Calculated properties

compound; system; theory; remark; intensity-weighted mean harmonic frequency [cm^-1]; anharmonic frequency (Morse estimate) [cm^-1]; harmonic band position after H → D exchange [cm^-1]
a-InGaZnO4 (6.9 OH/nm²); band of the antisymmetric C-H stretch of CH3 bonded to Al (2 modes per cell) at the reacting site after the step O-H* + O-AlMe2* → (O)2AlMe* + CH4 (earlier: AlMe3 monomer binds at O-H and loses Me as CH4), 1.2 nm² cell; r²SCAN+rVV10; "such values missed their lab check in r2SCAN+rVV10; one small patch, and a learned potential made the glass; noisy force constants; the product may have lower forms"; 3087; 2959; 2281